(100)-oriented AuNbTi surface (space group P4/nmm), 8.3 Å thick layer by PET-MAD-S 1.6 (machine-learned potential) => surface energy γ 2.17 J m⁻²